DFT results

| crystal | system | method | remark | gallium 2p core-level binding energy minus its mean value in the film without defects [eV] |
|---|---|---|---|---|
| low-density non-crystalline InGaZnO4 (mass density 5.53 g/cm³) | Ga atom (with a share of the trapped electrons; neighbours O at 1.87, 1.91 and 1.96 Å; nearest metal Zn at 2.61 Å; 1.46 Å from the defect) at an O vacancy (charge 0; the missing O was bonded to 1 In, 1 Ga and 1 Zn; nearest metals Ga at 1.5 Å, Zn at 1.7 Å, In at 2.1 Å, Ga at 2.8 Å and Ga at 3.3 Å) | r²SCAN ΔSCF | not checked against measurements; a learned potential made the glass | -0.06 |